CrB-type YGe by PET-OMAD-S (machine-learned potential) → ΔE<sub>f</sub> -0.98 eV per atom
H<sub>4</sub>SnNBr<sub>3</sub> in No. 146 by PBEsol → ΔE<sub>f</sub> -0.73 eV per atom
AlNbO<sub>4</sub> (aluminum niobate) in No. 216 by PBEsol → ΔE<sub>f</sub> -2.80 eV per atom
CaMgAgAuZn in No. 20 by MACE-MPA-0 (machine-learned potential) → ΔE<sub>f</sub> -0.42 eV per atom
MgSc<sub>2</sub>Ru in No. 123 by vdW-DF3-opt2 → ΔE<sub>f</sub> -0.40 eV per atom
BaCu2AsP in I4mm by r²SCAN → ΔE<sub>f</sub> -0.63 eV per atom
KAuC<sub>2</sub> in No. 123 by optPBE-vdW → ΔE<sub>f</sub> 0.04 eV per atom
BaPtZn2Ga in I4mm by r2SCAN+SOC → ΔE<sub>f</sub> -0.52 eV per atom